DFT results

- Ag2MgGaS4 [I-4]: r²SCAN bulk modulus 61.6 GPa
- V12NiAl3 [Pmmm]: r²SCAN bulk modulus 166 GPa
- Zr5Co2Bi [I4/mcm]: r²SCAN bulk modulus 90.4 GPa
- CaSc3 [P-6m2]: r²SCAN bulk modulus 40.9 GPa
- Sc2TiCo5B2 [P4/mbm]: r²SCAN bulk modulus 173 GPa
- NbWMoCr [F-43m]: r²SCAN bulk modulus 233 GPa
- V4CrRh [Cmmm]: r²SCAN bulk modulus 165 GPa
- Ba3SrGe2 [Ibam]: r²SCAN bulk modulus 17.8 GPa
- La10Ga3Sb3 [P-62m]: r²SCAN bulk modulus 43.7 GPa
- Y3CuO [Cmcm]: r²SCAN bulk modulus 82.1 GPa
- ThNi [Pnma]: r²SCAN bulk modulus 82.3 GPa
- Bi2Si2O7 [C2/m]: r²SCAN bulk modulus 96.2 GPa